Calculated properties

Calculations on Ca3Pt2Zn2As4 in P-3m1 with r²SCAN yield an imaginary part of the dielectric constant due to interband transitions at 3 eV of 12 and an imaginary part of the dielectric constant due to interband transitions at 5 eV of 7.5.
Calculations on Zr4C3N in Pm-3m, cubic with r²SCAN yield an imaginary part of the dielectric constant due to interband transitions at 0.5 eV of 26, an imaginary part of the dielectric constant due to interband transitions at 0.75 eV of 19, an imaginary part of the dielectric constant due to interband transitions at 1 eV of 9.5, an imaginary part of the dielectric constant due to interband transitions at 1.25 eV of 7.7, an imaginary part of the dielectric constant due to interband transitions at 1.5 eV of 8.7 and an imaginary part of the dielectric constant due to interband transitions at 2 eV of 9.1.